Computed values

Si-for-C substitution in the near-interface region of the SiO₂/4H-SiC(11̄00) stack, 1.0 Å inside the 4H-SiC as measured from interface 2, site with 4 bonds to Si | hybrid DFT (HSE06) (remark: one site in one model; shallow levels aren't counted) | stable charge with the Fermi level at the VBM of 4H-SiC: 1 e | stable charge with the Fermi level at the CBM of 4H-SiC: 0.00 e